- HfZrO4 in #7, complex formed by an Al-for-Zr substitution and a H interstitial defect, polar orthorhombic phase, Hf and Zr in alternate (001) planes, charge -1, spin 1/2, about C1 symmetry, nucleus: H with 1 O at 0.98 Å and 1 Hf at 2.40 Å, part of the defect, 2.73 Å from the atom with the most spin: HSE06 (remark: this charge is never the stable one) ¹H principal hyperfine coupling constant (smallest in magnitude) 15.0 MHz, ¹H principal hyperfine coupling constant (intermediate in magnitude) 16.3 MHz, ¹H HFC Azz (principal value of largest magnitude) 21.8 MHz
- hexagonal La2O3 in P-3m1, Ge on La's site next to interstitial H, charge +1, spin 1/2, about Cs symmetry, nucleus: H with 1 O at 0.98 Å and 4 La at 2.88 to 2.91 Å, part of the defect, 2.31 Å from the atom with the most spin: HSE06 (remark: this charge is never the stable one) ¹H principal hyperfine coupling constant (smallest in magnitude) -15.9 MHz, ¹H principal hyperfine coupling constant (intermediate in magnitude) -16.2 MHz, ¹H HFC Azz (principal value of largest magnitude) 18.7 MHz
- hexagonal GeO2, complex formed by a Hf-for-Ge substitution and a H interstitial defect, charge 0, spin 1/2, about C1 symmetry, nucleus: H with 1 O at 0.98 Å, part of the defect, 2.73 Å from the atom with the most spin: HSE06 (remark: this charge is never the stable one) ¹H principal hyperfine coupling constant (smallest in magnitude) 3.40 MHz, ¹H principal hyperfine coupling constant (intermediate in magnitude) 13.4 MHz, ¹H HFC Azz (principal value of largest magnitude) 33.2 MHz